Q: What does r2SCAN+rVV10 give for a free-standing (100) film of 2 cation layers cut from polar orthorhombic (Pca21) Hf0.5Zr0.5O2 (polar axis c, Hf and Zr in alternate planes, bare, faces named by its polarization as cut) (remark: this method missed its lab check; the film left that phase as it relaxed, and what it became depends on the search)?
A: The (d_1,2 − d_bulk)/d_bulk for cation planes numbered from the +P face is 2.3 %.

Task: estimate the r2SCAN+rVV10 result for a free-standing (011) slab of monoclinic (P21/c) HfO2 with 7 cation layers (bare) (remark: this method missed its lab check).
Answer: interlayer relaxation between cation layers 1 and 2 relative to the bulk (numbered from the surface with the higher vacuum level) -4.8 %, interlayer relaxation between cation layers 2 and 3 relative to the bulk (numbered from the surface with the higher vacuum level) 1.2 %, interlayer relaxation between cation layers 3 and 4 relative to the bulk (numbered from the surface with the higher vacuum level) 0.5 %, interlayer relaxation between cation layers 4 and 5 relative to the bulk (numbered from the surface with the higher vacuum level) -2.3 %, interlayer relaxation between cation layers 5 and 6 relative to the bulk (numbered from the surface with the higher vacuum level) 6.0 % and interlayer relaxation between cation layers 6 and 7 relative to the bulk (numbered from the surface with the higher vacuum level) -17.6 %

Q: What does r2SCAN+rVV10 give for a freestanding (001)-oriented ZrO2 thin film 6 cation layers thick, cut from the ferroelectric orthorhombic Pca2_1 phase (polar axis c, at -1.5% biaxial strain, bare, faces named by its polarization as cut) (remark: this method missed its lab check; the film left that phase as it relaxed, and what it became depends on the search)?
A: The (d_1,2 − d_bulk)/d_bulk for cation planes numbered from the +P face is 3.2 %, the (d_2,3 − d_bulk)/d_bulk for cation planes numbered from the +P face is 2.4 %, the (d_3,4 − d_bulk)/d_bulk for cation planes numbered from the +P face is 2.1 %, the (d_4,5 − d_bulk)/d_bulk for cation planes numbered from the +P face is 2.4 % and the (d_5,6 − d_bulk)/d_bulk for cation planes numbered from the +P face is 3.2 %.